{"compound": "H_i near the o-HfO2(100)/a-SiO2 interface", "system": "0.8 Å from interface 2 in a-SiO2, bonded to 1 O for q = +1 and to 2 Hf for q = -1", "method": "HISS", "remark": "one site in one model; one charge is only metastable; the H stays a proton, with its electrons on the stack's own atoms; the same calculation in HSE06 missed its lab check", "E(+1/0) − Ev, orthorhombic HfO2 [eV]": 7.04}